First-principles data

According to HSEsol, Nb<sub>5</sub>W<sub>2</sub>Mo<sub>5</sub> in C2/m, no. 12 has a density of states within about 0.4 eV of the Fermi level of 0.482 states/eV per atom.

At the TM level, platinum at the aluminum position in B2 RuAl (site fraction 1/16) shows a density of states within about 0.4 eV of the Fermi level of 0.791 states/eV per atom.

According to PBEsol+SOC, a neutral vanadium vacancy in K<sub>2</sub>VBr<sub>6</sub> in Fm-3m, no. 225 (simulation box of 36 atoms) has a density of states within about 0.4 eV of the Fermi level of 0.818 states/eV per atom, a net spin moment of the cell of 1.875 μB, a largest spin moment on one atom of 0.703 μB and a largest orbital moment on one atom, in size of 0.085 μB.

At the PBEsol level, neutral antisite aluminum on the magnesium sublattice (14-fold site) in CaMg<sub>8</sub>Al<sub>4</sub> in C2/m, no. 12 (simulation box of 26 atoms) shows a density of states within about 0.4 eV of the Fermi level of 0.406 states/eV per atom.